Task: estimate the PW6B95-D3(BJ)//ωB97X-D3(BJ) result for the gas-phase formation of AlF<sub>2</sub>I and HF from AlF<sub>3</sub> and HI by protonolysis (remark: the same calculation in ωB97M-V missed its lab check on activation energies; the saddle lies below the separated products).
Answer: activation enthalpy ΔH‡ at 298 K for the singlet pathway from isolated reactants -9.5 kJ/mol

Task: estimate the ωB97M-V//ωB97X-D3(BJ) result for the vapor-phase conversion of SiF<sub>4</sub> and SiH<sub>2</sub>Cl<sub>2</sub> into SiClF<sub>3</sub> and SiH<sub>2</sub>ClF by exchange of ligands (remark: not checked against measurements).
Answer: activation enthalpy ΔH‡ at 298 K for the singlet pathway from isolated reactants 146.8 kJ/mol

Task: estimate the r²SCAN-D4//ωB97X-D3(BJ) result for the homogeneous gas-phase silylation step ScCl<sub>3</sub> + Si<sub>2</sub>H<sub>6</sub> → Sc(SiH<sub>3</sub>)Cl<sub>2</sub> + SiH<sub>3</sub>Cl (remark: not checked against measurements; the saddle lies below the separated products).
Answer: activation enthalpy ΔH‡ at 298 K for the singlet pathway from isolated reactants 86.1 kJ/mol

Q: What does ωB97M(2)//PBE0-D3(BJ) give for the gas-phase reaction ZrCl3(NiPr2) → ZrHCl3 + iPrN=CMe2 (remark: not checked against measurements; the saddle lies below the separated products)?
A: The single-step enthalpy barrier at 298 K is 171.2 kJ/mol.

Task: estimate the ωB97M(2)//PBE0-D3(BJ) result for the gas-phase reaction Ge(iPr-amd)2 + H2O → Ge(OH)(iPr-amd) + HiPr-amd (iPr-amd: N,N'-diisopropylacetamidinato) (remark: not checked against measurements; the reactants first form a complex; the barrier from the reactants' complex may be much higher).
Answer: ΔH^‡ at 298 K for one step, referenced to isolated reactants 0.4 kJ/mol

Q: What does r²SCAN-D4//PBE0-D3(BJ) give for the gas-phase reaction Zr(vinyl)(OMe)3 → ZrH(OMe)3 + C2H2 (remark: not checked against measurements; the saddle lies below the separated products)?
A: The single-step enthalpy barrier at 298 K is 188.6 kJ/mol.

Task: estimate the r²SCAN-D4//PBE0-D3(BJ) result for the gas-phase reaction Al(iPr-amd)I2 → Al(CH3)I2 + CH3CH(CH3)NCNCH(CH3)CH3 (iPr-amd: N,N'-diisopropylacetamidinate) (remark: the same calculation in ωB97M-V missed its lab check on main-group barriers; the saddle lies below the separated products; a bond opens before this saddle, over an unknown barrier).
Answer: single-step activation enthalpy at 298 K 234.7 kJ/mol

Q: What does PW6B95-D3(BJ)//ωB97X-D3(BJ) give for the vapor-phase ligand metathesis of SiH₃N(CH₃)₂ with AlCl₃ giving SiH₂ClN(CH₃)₂ and AlHCl₂ (remark: not checked against measurements; the saddle lies below the separated products)?
A: The activation enthalpy ΔH‡ at 298 K for the singlet pathway from isolated reactants is 9.8 kJ/mol.

Task: estimate the r²SCAN-D4//PBE0-D3(BJ) result for the gas-phase reaction Zn(NiPr2)2 → Zn(NHiPr)(NiPr2) + propene (remark: not checked against measurements).
Answer: single-step enthalpy barrier at 298 K 246.4 kJ/mol

Q: What does CCSD(T)//PBE0-D3(BJ) give for the gas-phase reaction Se(tBu)2 → SeH(tBu) + Me2C=CH2 (remark: not checked against measurements)?
A: The single-step enthalpy barrier at 298 K is 218.9 kJ/mol.

Task: estimate the r²SCAN-D4//PBE0-D3(BJ) result for the gas-phase reaction GeMe3(iBu) → GeHMe3 + Me2C=CH2 (remark: not checked against measurements).
Answer: single-step enthalpy barrier at 298 K 332.9 kJ/mol

Q: What does r²SCAN-D4//ωB97X-D3(BJ) give for the gas-phase oxidative addition NbCp(CO)3 + Si2H6 → Nb(SiH3)2Cp(CO)3 (remark: the same calculation in ωB97M-V missed its lab check on activation energies)?
A: The activation enthalpy ΔH‡ at 298 K for the singlet pathway from isolated reactants is -24.7 kJ/mol.